Computed values

one H2O molecule on free-standing graphene with a divacancy whose 4 rim atoms are replaced by O
functional: rev-vdW-DF2 on r2SCAN+rVV10 geometries
remark: r2SCAN+rVV10 missed its lab check on the few such cases measured; partly strain, at r2SCAN+rVV10's lattice constant
energy at the top of the permeation barrier, measured from the gas-phase level: 4.00 eV
permeation barrier height E(TS) − E(physisorbed): 4.23 eV

one NO molecule on free-standing monolayer h-BN with a triangular nine-atom hole (six B and three N) whose 9 rim atoms each carry one H
functional: RPBE-D3(0) on r2SCAN+rVV10 geometries
remark: r2SCAN+rVV10 missed its lab check on the few such cases measured; partly strain, at r2SCAN+rVV10's lattice constant; only a gas that has settled in a well meets a barrier
energy at the top of the permeation barrier, measured from the gas-phase level: -0.069 eV

one Ne atom on free-standing monolayer h-BN with a triangular nine-atom hole (six B and three N) whose 9 rim atoms each carry one H
functional: RPBE-D3(0) on r2SCAN+rVV10 geometries
remark: r2SCAN+rVV10 missed its lab check on the few such cases measured; partly strain, at r2SCAN+rVV10's lattice constant; only a gas that has settled in a well meets a barrier
energy at the top of the permeation barrier, measured from the gas-phase level: -0.045 eV